- gaseous BH2(tBu), name: (tert-butyl)borane: G0W0@ωB97X-D3(BJ)//ωB97X-D3(BJ) (remark: not checked against measurements) IE of occupied level 11, numbered from the top with degenerate levels merged 22.4 eV, IE of occupied level 12, numbered from the top with degenerate levels merged 25.5 eV
- gaseous pyridine: G0W0@ωB97X-D3(BJ)//ωB97X-D3(BJ) (remark: not checked against measurements) IE of occupied level 11, numbered from the top with degenerate levels merged 20.6 eV, IE of occupied level 12, numbered from the top with degenerate levels merged 24.3 eV, IE of occupied level 13, numbered from the top with degenerate levels merged 25.3 eV, IE of occupied level 14, numbered from the top with degenerate levels merged 29.0 eV
- gaseous SOI2, name: diiodooxosulfur: G0W0@ωB97X-D3(BJ)//ωB97X-D3(BJ) (remark: not checked against measurements) IE of occupied level 11, numbered from the top with degenerate levels merged 21.8 eV, IE of occupied level 12, numbered from the top with degenerate levels merged 23.8 eV, IE of occupied level 13, numbered from the top with degenerate levels merged 32.9 eV
- gaseous C2F3Br, name: bromotrifluoroethylene: G0W0@ωB97X-D3(BJ)//ωB97X-D3(BJ) (remark: not checked against measurements) IE of occupied level 11, numbered from the top with degenerate levels merged 20.5 eV, IE of occupied level 12, numbered from the top with degenerate levels merged 22.0 eV, IE of occupied level 13, numbered from the top with degenerate levels merged 25.0 eV, IE of occupied level 14, numbered from the top with degenerate levels merged 27.1 eV, IE of occupied level 15, numbered from the top with degenerate levels merged 39.0 eV, IE of occupied level 16, numbered from the top with degenerate levels merged 40.6 eV